1. monoclinic hafnia (P2$_1$/c, monoclinic), defect pair of F incorporated on the O sublattice and interstitial H, 3-fold Hf-coordinated O site, mean distance 2.08 Å, total magnetic moment 1 μB for q = -1 and 0 μB for q = -2, metastable configuration for q = -2: DD-r2SCAN (remark: one charge is never the lowest (negative U)) mass-weighted displacement ΔQ between the charge states (-1/-2) 2.40 amu^½ Å, largest displacement of an atom between the charge states (-1/-2) 0.15 Å